Simulation summary

r2SCAN+rVV10 gives wurtzite-structure GaN containing 8.33 at.% strontium and 8.33 at.% zirconium relative to total cations (zero stress, one Ga40Sr4Zr4N48 special quasirandom structure (SQS)) (remark: not checked against measurements) a stiffened longitudinal acoustic velocity along c of 7.15 km s⁻¹.